Simulation summary

1. amorphous Ga2O3, O atom (neighbours Ga at 1.79 Å (which has 4 O), Ga at 1.88 Å (5 O), Ga at 1.92 Å (6 O)), defect-free, quenched sample 5, 1 eV broadening, energy scale calibrated to ZnO's measured peak: r2SCAN with half a core hole (remark: not checked against measurements; a learned potential made the glass) peak cross-section of the O K-edge absorption (1st of 3 peaks) 1.34 Mb, peak cross-section of the O K-edge absorption (2nd of 3 peaks) 1.05 Mb, peak cross-section of the O K-edge absorption (3rd of 3 peaks) 0.97 Mb